Simulation summary

| Compound | Case | Functional | Remark | Result |
|---|---|---|---|---|
| hydroxylated m-HfO₂(1̄11) (2.3 terminal OH and 2.3 μ-OH per nm²) | band of the Mo-O stretch of O bonded to Mo (the lower in wavenumber of 2 such; one mode per cell) at the reacting site after the step O-H* + MoOCl4 → O-MoOCl3* + HCl, in-plane cell area of 1.3 nm² | rev-vdW-DF2 | not checked against measurements; other bonds also changed, which the equation doesn't show; the product may have lower forms | infrared band strength per cell for out-of-plane polarisation 20 km/mol |
| rearranged amorphous SiO₂ with OH, then modified by adding 2.8 HCl per nm² | recoil ejection of Cl from the surface, kick along the outward normal to the Cl atom, which has no covalent bonds to the surface and lies 0.25 Å below the highest atom, 1.45 nm² cell at 0 K, one trajectory after a recoil of 1.915 eV, the departing fragment being the kicked atoms with any ligands that hung on them, less any that have broken away | r2SCAN molecular dynamics | may be off, as the trajectory didn't conserve energy well; a learned potential made the glass | maximum backward pull on the departing fragment 1.19 eV/Å; rise of the departing fragment at the greatest force 1.62 angstrom |
| bare β-Si3N4(0001) | Si atom (bonded to 4 F, and to N of the surface) of intact adsorbed SiF4, coverage 0.67 per nm² | HSE06 ΔSCF on r2SCAN+rVV10 geometries | not checked against measurements; the surface is metastable, as it has a lower form; partly dissociated, with a bond stretched by over 18%; at best metastable, as a reacted form is lower | shift in Si 2p3/2 core ionisation energy relative to silicon attached to 4 F in SiF₄ gas -0.95 eV |
| α-Al₂O₃(11̄02) (initially bare) at a coverage of 6.6 HF/nm² | removal of one surface atom as H2O(g), surface area of 1.22 nm² per cell | HSE06//r2SCAN+rVV10 | not checked against measurements; an upper bound | removal energy at the easiest site found, with any ligands taken from the surface 2.51 eV |